First-principles data

HI adsorbed on bare CoSi2(111), ending in a Si-Co-Si trilayer, coverage 0.91 per nm², reacted: split into I (on Co and Si) and H (on Co), 1 I-H bond opened | vdW-DF2 (remark: not checked against measurements; other products may be lower) | reaction energy for chemisorption from the gas, with reaction at the surface (negative = exothermic) -1.24 eV
W-O cleavage by aqueous acetic acid in a WO2(OH)-OWO2OH cluster representing WO3, plus 3 explicit H2O, etchant conc. 1 M, route beginning with attachment of the incoming group to the metal | B3LYP-D4/C-PCM (remark: this method missed its lab check; rough, as its top isn't a saddle; the metal has fewer neighbors than in many solids, so may react far more easily than its film; the metal may hold too few waters; ωB97M-V's barriers on metals are below measured ones; forms with a further bridge, which can be much lower, were left out) | rise in G at 25 °C evaluated between the same two points as the ωB97M-V barrier 51.1 kJ mol⁻¹
hexagonal TaN in P-6m2, No. 187, Al diffusion via vacancies, replacing nitrogen, with a nitrogen-site vacancy as its partner | optB86b-vdW on r2SCAN geometries (remark: the same calculation in r2SCAN missed its lab check; may not be converged with the cell's size; an upper bound) | activation energy for diffusion with a frozen-in vacancy concentration 3.00 eV
otherwise H-passivated Si(110) surface, reaction SiCl2(g) → SiCl2* (addition to dangling bonds; the Si atom bridges the two sites) at two bonded surface atoms (bare Ge and bare Ge), slab model with a 1.25 nm² lateral cell | r2SCAN+rVV10 | ΔZPE of reaction (separated reactants → product) 0.08 eV
O atom elimination from CrO2I2 upon gas-phase electron capture to leave the CrOI2⁻ anion | r2SCAN-D4//ωB97X-D3(BJ) (remark: not checked against measurements; the double hybrid and the other functionals disagree) | thermochemical threshold at 0 K 1.97 eV
one Ir atom on free-standing graphene with a Stone-Wales defect, most stable binding configuration | r2SCAN+rVV10 (remark: the atom heals the defect) | out-of-plane distance from the center plane of the sheet 2.05 Å | QTAIM charge of Ir 0.10 e | local magnetic moment on the Ir atom from Hirshfeld partitioning 1.02 μ_B | total spin moment of the cell 1 μ_B | nearest-neighbor Ir–C distance 2.06 Å
a-Si3N4 surface bearing 4.3 NH2 groups and 4.3 NH groups per nm², reaction N-H* + WOCl4 → N-WOCl3* + HCl, in-plane cell area 1.16 nm², pressure of the gas 10 Pa | transition-state theory on HSE06-D3(BJ)//r2SCAN+rVV10 (remark: r2SCAN+rVV10 missed its lab check on sticking probabilities; includes a surface proton's move; its edge-sharing tetrahedra may be unusually reactive; one patch of a glass that a learned potential made; the saddle may be that of another motion; the slab has a lower form) | Arrhenius Ea of the reaction from the adsorbed state at 250 °C 1.29 eV | log10 of the rate constant from the adsorbed state in s⁻¹ at 250 °C 3.3
Si(100)-(2×1), with one NH2 and one H on each dimer, and every NH2 on the same side of the row, reaction N-H* + MgCp2 → N-Mg(C5H5)* + CpH (first ligand exchange), 1.18 nm² cell | HSE06-D3(BJ)//r2SCAN+rVV10 (remark: its k-points omit Γ, so the gap may be too wide) | calculated electronic gap of the thin slab model with its surface states prior to the reaction step 1.96 eV | pre-reaction HOMO level of the slab relative to E_vac -4.84 eV | vacuum-aligned lowest empty level of the slab before the surface reaction -2.87 eV | calculated E_gap (thin slab, incl. surface states, TS) 1.97 eV | calculated thin-slab band gap including surface states after the reaction and removal of any gaseous product 1.95 eV | slab HOMO energy vs. vacuum after reaction (any gas-phase product removed) -5.18 eV
amorphous In-Zn oxide (In:Zn = 5:1), In atom (bonded to 6 O; 3.76 Å from the defect) at an O vacancy holding two H (charge +2; as one H on metal and a hydroxyl; the missing O was bonded to 4 In and 1 Zn; nearest metals Zn at 2.0 Å, In at 2.3 Å, In at 2.6 Å, In at 2.7 Å and In at 2.8 Å) | LAK on r2SCAN geometries (remark: such values missed their lab check, which had only other elements; a learned potential made the glass) | ¹¹⁵In NQCC (C_Q) 206 MHz
CH2NH* dissociation into CH2* and NH* on Cu(111) | RPBE//rev-vdW-DF2 (remark: not checked against measurements) | ΔE_rxn (species adsorbed separately) 1.18 eV
amorphous HfO2 with 6.7 F per nm², O atom (in C2H3O2; bonded to C, and to Hf of the surface; one of 2 alike) of reacted acetic acid (split into C2H3O2 (on Hf) and H (on O)), coverage 0.84 per nm² | r2SCAN ΔSCF on r2SCAN+rVV10 geometries (remark: not checked against measurements; one small patch, and a learned potential made the glass; the surface is metastable, as it has a lower form; other products may be lower) | O 1s core-level shift with respect to C-bound O in gaseous AcOH -0.32 eV | initial-state contribution to the O 1s core-level shift relative to O bonded to C in gas-phase AcOH 1.45 eV | final-state relaxation contribution to the O 1s chemical shift from oxygen bonded to carbon in the free AcOH molecule -1.77 eV
elementary step HCHO* + * → HCO* + H* on θ-CuAl2(001) with Al termination | harmonic transition-state theory on RPBE//rev-vdW-DF2 | log10(kf/s⁻¹) at 200 °C -0.3 | log10(kf/s⁻¹) at 300 °C 2.2 | log10(kf/s⁻¹) at 400 °C 3.9 | log10 kb (s⁻¹ per site, unit coverages) at 300 °C 5.9 | reactive sticking coefficient at 300 °C (log10) -0.1
corundum (Al2O3), Cd atom occupying an Al lattice site, lowest-energy configuration for each charge state | HSEsol (remark: not checked against measurements) | lowest of the three principal elastic dipole components, charge -1, Fermi level pinned to the VBM (positive = lattice dilation) 10.1 eV | intermediate principal value of the elastic dipole tensor (positive = expansive) for charge state -1, Fermi level at the VBM 24.8 eV | most positive principal value of the elastic dipole tensor for charge state -1, Fermi level pinned at the VBM (positive for an expansive defect) 24.8 eV
clean Mo(110), reaction Hf(NMe2)4 → Hf(NMe2)3* + NMe2* (Hf(NMe2)4 = tetrakis(dimethylamido)hafnium) at a full inhibitor layer of (dimethylamino)trimethylsilane (bound by SiMe3(NMe2) → SiC5H14N* + ½ H2; 2.0 per nm²), 1.54 nm² of surface per supercell | r2SCAN+rVV10 (remark: the inhibitors move aside, over an unknown barrier) | transition-state Hf–N distance (reacting atoms) 2.97 Å | transition-state N–Mo distance (reacting atoms) 2.30 Å
an O vacancy with added S near the interface of amorphous Al2O3 on amorphous InGaZnO4, 0.6 Å into the amorphous Al2O3 from interface 1 | HSE06 (remark: one site in one model; includes a wider rearrangement of the stack; its depth differs with its charge; this method missed its lab check) | ε(+4/+2) − E_VBM, a-InGaZnO4 1.74 eV
gas-phase electron-impact dissociative ionization Zn(GeH3)Cl + e⁻ → Cl⁺ + Zn(GeH3) + 2e⁻ | CCSD(T)//ωB97X-D3(BJ) (remark: not checked against measurements) | thermochemical threshold at 0 K 17.50 eV